Fr3CsBr4Cl4 (Amm2) | r²SCAN (remark: doubtful) | direction-averaged hole mass mh (harmonic mean): 1.435 m₀
In3Al2N4As (R3m) | r²SCAN | V/N: 15.7 Å3/atom
Sc2Te2Se (Cc, #9) | optB86b-vdW | ΔH_mix relative to Sc2Se3 (R-3c) and Sc2Te3 (R-3c): 24.14 meV atom⁻¹
HfMoSe3Te (P3m1, #156) | rev-vdW-DF2 | V/N: 24.4 Å3/atom